First-principles data

When Y3InN (P63/mmc) is calculated with DFT (r2SCAN), the cell volume per atom is 23.0 Å³/atom.